Calculated properties

formula & symmetry & system & theory & remark & result \\
\hline
WMo2S4Te2 & Cm & sheet, 1 layer & HISS+SOC & - & ionization potential 5.6 eV \\
(110) Fe1 Pt4 surface & I4/m, tetragonal & 4.3 Å film & r2SCAN & - & surface energy σ 2.3 J/m^2 \\
Nb1 Pt8 & I4/mmm, tetragonal & - & HISS & - & DOS within ~0.4 eV of E$_{F}$ 0.624 states/eV per atom \\
Co1 Ir1 O6 Sr1 & P312, trigonal & - & SG4 & without LO-TO splitting & top zone-centre optical mode 713 1/cm \\
Al1 Na1 Se2 & I-42d, tetragonal & - & LDA & - & maximum zone-centre vibrational frequency of the computational cell 392.2 1/cm \\
S4 Te1 Zr1 & - & neutral Zr on the Te site (ZrTe) in a sheet, 36-atom cell & TM & - & CBM depth below vacuum 4.8 eV \\
AlSeO4F & P-1 & neutral F vacancy, 28-atom cell, from the pure elements & LDA & doubtful: it includes the strain energy of another functional's geometry & E$_{form}$ 5.6 eV \\
(010) ordered Mg$_{0.2}$Zn$_{0.8}$Se$_{0.8}$Te$_{0.2}$ surface & Cm, monoclinic & 4.1 Å film & PBEsol & - & surface energy σ 0.3 J/m^2 \\
In3SeF7 & P3m1 & sheet, 2 layers & rVV10 & doubtful & ionization potential 7.1 eV \\
Ba1 Cl2 O6 & Fdd2, orthorhombic & F atom occupying an O lattice site (FO) (site 2 of 3), 1 in 24 & LDA & - & net magnetic moment of the simulation cell (spin only) 1 μ_B; largest single-site spin moment (m$_{max}$) 0.390 μ_B \\
K2SrSnCl6 & R3 & neutral Li interstitial, 30-atom cell & PBEsol & - & net magnetic moment of the simulation cell (spin only) 0.993 μ_B; largest single-site spin moment (m$_{max}$) 0.335 μ_B \\
La1 Mg2 Pt2 & P2/m, monoclinic & In atom occupying a Mg lattice site (InMg), 1 in 12 & PET-OMAD-S (machine-learned potential) & - & substitutional energy 0.1 eV \\
Fe & I4/mmm, tetragonal & - & PBEsol & - & lattice constant a 2.409 angstrom; cell length c 3.400 angstrom \\
Ag1 Au1 Pd1 & - & (100)-cut slab, about 9 Å thick (on the ordered crystal's own axes), with Cu for the outermost Ag & PBEsol & - & mean nearest-neighbour (NN) spacing 2.707 angstrom; thickness d from the bottommost to the topmost atom 6.919 angstrom; nearest-neighbor distance between a substituted site and the rest of the film 2.646 angstrom \\
Sn3CuO4 & Amm2 & - & LDA & - & DOS within ~0.2 eV of E$_{F}$ 0.254 states/eV per atom \\
C1 In1 Y2 Zr1 & P4/mmm, tetragonal & Cd atom occupying an In lattice site (CdIn), 1 in 6 & LDA & - & DOS within ~0.4 eV of E$_{F}$ 0.514 states/eV per atom \\
Se1 Te1 Zr1 & P6$_{3}$mc, hexagonal & atomically thin sheet, 1 layer & LDA & doubtful & vacuum work function 5.2 eV \\
NbVI6 & P-31m & - & rVV10 & doubtful: the moment doesn't fit the electron count, so bands are partly filled on this k-mesh & DOS within ~0.4 eV of E$_{F}$ 0.677 states/eV per atom; spin polarization P close to the Fermi level 60.59 %; largest single-site spin moment (m$_{max}$) 2.207 μ_B \\
Cu1 O4 S1 & - & atomically thin sheet & PBEsol & - & CBM depth below vacuum 6.7 eV \\
MgY3Pd4 & P4/mmm & neutral Y-on-Mg antisite, 32-atom cell, from the pure elements & PET-MAD-S 1.6 (machine-learned potential) & - & E$_{form}$ -0.6 eV \\
ordered Mg$_{0.4}$Cd$_{0.6}$S$_{0.8}$Se$_{0.2}$ & Imm2, orthorhombic & - & PET-OMat-S (machine-learned potential) & - & E$_{f}$ -0.9 eV per atom \\
Hf2MoN3 & P-6m2 & neutral N vacancy (site 2 of 3), 48-atom cell & r2SCAN & - & DOS within ~0.4 eV of E$_{F}$ 0.482 states/eV per atom \\
Y2LuNi3In3 & Amm2 & - & r2SCAN & - & E$_{f}$ -0.6 eV per atom \\
As5 Ga6 In1 P2 & Imm2, orthorhombic & - & r2SCAN+D3(BJ)-ATM & - & calculated max. energy gap near E$_{F}$ 1.065 eV; calculated energy separation between the highest filled and lowest empty states 1.065 eV \\